Computed values

With harmonic transition-state theory on optB88-vdW//rev-vdW-DF2, we obtain for the reaction BH2OH* → BHOH* + H* on Ru(0001) (remark: the same calculation in rev-vdW-DF2 missed its lab check on barriers) a base-10 logarithm of the reactive sticking coefficient at 300 °C of 0.0.